DFT results

GdRu2P2 [I4/mmm] was studied in DFT-r2SCAN, where its logarithmic volume derivative of the magnetic moment equals -0.01 and its bulk modulus B equals 154 GPa.
Na₃PdH₅ [P4/mbm] was studied in DFT-r2SCAN, where its r2SCAN E_g w/o SOC equals 2.78 eV.
La₂RhPdZn [P2₁/m] was studied in DFT-r2SCAN, where its abs. cross section per particle volume (small sphere in water, 400–700 nm) equals 15 μm²/μm³ and its abs. cross section per particle volume (small sphere in water, 700–1350 nm) equals 6.2 μm²/μm³.
KMgAuTe₂ [Cmme] was studied in r²SCAN+rVV10, where its ΔE_f equals -0.81 eV/atom.
LiAgSrCl4 [Imma] was studied in r²SCAN+rVV10, where its electron DOS mass m_de equals 0.50 m_e, its 300 K effective density of conduction-band states N_C equals 8.8e+18 cm^-3, its energy separation between the two lowest conduction bands equals 1.21 eV, its hole effective mass m_h* equals 4.1 m_e, its density-of-states mass m_d* for holes equals 6.2 m_e and its N_v at room temperature equals 3.9e+20 cm^-3.
Within DFT-r2SCAN, ThPdBeSi₂ [I4̄m2] is found to have a DOS at the Fermi level (SOC included) of 0.22 per eV per atom.
CuMoO4-III [P-1] was studied in r²SCAN shifted to the HSE06 gap, where its long-wavelength limit of the optical refractive index n_∞ equals 2.41, its ε_∞ equals 5.79, its refractive index at 589 nm equals 2.53, its Δn(λ → ∞) equals 0.355, its 589 nm birefringence equals 0.440 and its Abbe number (ν_d) equals 14.
Within r²SCAN+rVV10, C₅H₁₂BrNO [P2₁/m] is found to have a H–N nearest-neighbor distance of 1.05 Å, a C–H nearest-neighbor distance of 1.09 Å, a C–O nearest-neighbor distance of 1.42 Å and a H–Br nearest-neighbor distance of 2.14 Å.
C₄H₆O₄Zn [P2₁/c] was studied in r²SCAN+rVV10, where its Zn 3d orbital occupancy per atom equals 9.9, its occupied Zn 3d band center relative to the valence band maximum equals -3.80 eV, its H 1s orbital occupancy per atom equals 0.6, its occupied H 1s band center relative to the valence band maximum equals -3.98 eV, its C 2p orbital occupancy per atom equals 2.5 and its occupied C 2p band center relative to the valence band maximum equals -4.34 eV.
Within r²SCAN+rVV10, Y₃MnTe [P2₁/m] is found to have an elastic tensor component C46 of -0.4 GPa.
Within DFT-r2SCAN, ZrRh₃Si₂ [C2/m] is found to have a volume of 15.1 A^3/atom.
ThPa₂O₆ [P3̄m1] was studied in DFT-r2SCAN, where its Pa–O nearest-neighbor distance equals 2.33 Å and its Th–O nearest-neighbor distance equals 2.40 Å.